Simulation summary

Formula  Case  Theory  Remark  Decadic logarithm of the unimolecular rate constant (s⁻¹) for reaction of the adsorbed complex at 400 °C
α-cristobalite SiO2(101) with 4.9 single silanols per nm²  reaction O-Y(MeCp)2* + H2O → O-Y(MeCp)(OH)* + MeCpH (co-reactant's ligand exchange; following O-H* + Y(MeCp)3 → O-Y(MeCp)2* + MeCpH; the grafted Y is bonded to one O and one OH of the surface), 1.63 nm² cell  transition-state theory on RPBE//r2SCAN+rVV10  r2SCAN+rVV10 missed its lab check on barriers  6.8